Na substituting for Hf (site 3 of 3) in Hf5TaC4N2 (space group P-3m1) (1 in 15) was studied in r2SCAN+D3(BJ)-ATM, where its energy of substitution equals 3.41 eV.

Ca3InGa (space group Cmcm) was studied in r2SCAN, where its DOS within ~0.2 eV of EF equals 0.462 states/eV per atom.

A neutral Se interstitial in monoclinic Cr5 K1 Se8 (space group C2/m) (supercell size: 28 atoms, reference: pure elements) was studied in LDA (remark: doubtful: it includes the strain energy of another functional's geometry), where its E_form equals 1.06 eV.

orthorhombic Cd4 Mg3 O8 Zn1 (space group Pmm2) was studied in HSE06, where its calculated maximum gap around the Fermi energy equals 2.011 eV and its calculated HOMO-LUMO gap equals 2.011 eV.

AcLaTl2Te2Se2 (space group P2/m) was studied in HSE06, where its compression modulus equals 30 GPa.

A neutral missing Ta atom in monoclinic Re1 S5 Se1 Ta2 (space group Cm) (36-atom simulation cell) was studied in optB88-vdW, where its DOS within ~0.4 eV of EF equals 0.460 states/eV per atom.

the cubic Cs2 F6 Ir1 K1(110) surface (space group Fm-3m) (film thickness 6.4 Å) was studied in r2SCAN+SOC, where its valence band maximum below the vacuum level equals 3.60 eV.

trigonal Bi2 Ca1 O6 (space group P-31m) was studied in PBEsol (remark: doubtful), where its hole conductivity effective mass (directional harmonic mean) equals 3.535 mₑ.